transition-state theory on HSE06-D3(BJ)//r2SCAN+rVV10 with a ωB97M-V cluster correction run on Ge(110), with one H on each top Ge atom, etch step (*Ge)(*GeH)2Ge(OH) + HF(g) → (*Ge)(*GeH)GeF(OH) + *GeH2 (HF breaking the Ge-Ge chain bond), 1.36 nm² cell (remark: r2SCAN+rVV10 missed its lab check on barriers) finished: log10 of the reaction rate per free site in s⁻¹ from the gas phase at 1 Torr and 25 °C = -27.6, log10 of the reaction rate per free site in s⁻¹ from the gas phase at 1 Torr and 250 °C = -14.6, log10 of the reaction rate per free site in s⁻¹ from the gas phase at 1 Torr and 600 °C = -7.6, common logarithm of the rate coefficient in s⁻¹ for crossing the barrier from the adsorbed state at 25 °C = -25.8, common logarithm of the rate coefficient in s⁻¹ for crossing the barrier from the adsorbed state at 250 °C = -9.5, common logarithm of the rate coefficient in s⁻¹ for crossing the barrier from the adsorbed state at 600 °C = -0.8
transition-state theory on HSE06-D3(BJ)//r2SCAN+rVV10 run on β-Si₃N₄(0001) slab capped with 6.0 NH₂/nm² and 6.0 NH/nm², etch step (*N)2(*NH)Sn(NH2) + HF(g) → (*N)2(*NH)SnF + NH3(g) (HF replacing NH2; Sn in place of the reacting Si atom), cell area 1.50 nm² (remark: r2SCAN+rVV10 missed its lab check on barriers) finished: log10 of the reaction rate per free site in s⁻¹ from the gas phase at 1 Torr and 600 °C = 4.9, common logarithm of the rate coefficient in s⁻¹ for crossing the barrier from the adsorbed state at 25 °C = 6.3, common logarithm of the rate coefficient in s⁻¹ for crossing the barrier from the adsorbed state at 250 °C = 9.0, common logarithm of the rate coefficient in s⁻¹ for crossing the barrier from the adsorbed state at 600 °C = 10.4
transition-state theory on rev-vdW-DF2//r2SCAN+rVV10 run on (101) surface of α-cristobalite SiO₂ with 4.9 Q³ silanols per nm², reaction O-AlCl2* + H2O2 → O-AlCl(OOH)* + HCl (co-reactant's ligand exchange; following O-H* + AlCl3 → O-AlCl2* + HCl; the grafted Al is bonded to one O and one OH of the surface), cell area 1.63 nm² (remark: r2SCAN+rVV10 missed its lab check on barriers; a higher saddle may lie on the way) finished: log10 of the reaction rate per free site (s⁻¹) from the gas phase at 1 Torr and 200 °C = -1.7, log10 of the reaction rate per free site (s⁻¹) from the gas phase at 1 Torr and 300 °C = -1.2, log10 of the reaction rate per free site (s⁻¹) from the gas phase at 1 Torr and 400 °C = -0.8, common logarithm of the rate coefficient in s⁻¹ for reaction from the adsorbed state at T = 100 °C = -3.1, common logarithm of the rate coefficient in s⁻¹ for reaction from the adsorbed state at T = 200 °C = 0.2, common logarithm of the rate coefficient in s⁻¹ for reaction from the adsorbed state at T = 300 °C = 2.3